Computed values

* wurtzite GaP (space group P63mc): GGA-PBEsol electron effective mass m* 0.17 m_e; vs experiment: GaP (zincblende, F-43m): electron mass = 0.35 m_e
* ordered In0.5Ga0.5Te, freestanding sheet, bilayer, 180° twist, Te on top of Te: PBE+D3(BJ) (remark: doubtful) ionization energy 5.18 eV